Computed values

## zinc-blende InP (No. 216)
r2SCAN results
computed electronic band gap: 1.03 eV
observed: band gap 1.29 eV (zinc-blende)

## Sn₂ZrHfS₈(100) surface (No. 119), 4.2 Å thin film
HSE06 results
computed electronic band gap: 2.38 eV

## Sc2Pd2Sn (P4/mbm), (100) surface, 7.5 Å film
HSE06 results
computed electronic band gap: 0.00 eV

## Ca5Pd4Ag (P4/mmm), (101) surface, 13.7 Å film
GAM results
computed electronic band gap: 0.00 eV

## Bi₂Ba₂O₂Te₃ (No. 12)
OFR2 results
computed electronic band gap: 1.34 eV

## At₂Br (No. 5), ultrathin sheet, 1L
LDA results
computed electronic band gap: 0.69 eV

## Al₅Co₄Si(010) surface (No. 12), 4.0 Å thin film
r2SCAN results
computed electronic band gap: 0.00 eV

## Co₂La₆N(110) surface (No. 12), 14.9 Å thin film
HSE06 results
computed electronic band gap: 0.00 eV

## Ga₂PtMg₆(101̄0) surface (No. 189), 20.1 Å thin film
HSE06 results
computed electronic band gap: 0.00 eV

## Hf2PSe2 (R-3m), sheet, 3 layers
optB86b-vdW results
computed electronic band gap: 0.00 eV

## Sn₃CdTe₄(110) surface (No. 123), 15.5 Å thin film
r2SCAN results
computed electronic band gap: 0.00 eV
observed: Sn3CdTe4 (rock salt, Fm-3m): optical gap 0.8 eV (film, direct, optical transmittance)

## Sr3CaO4 (Pm-3m)
PBEsol results
computed electronic band gap: 3.17 eV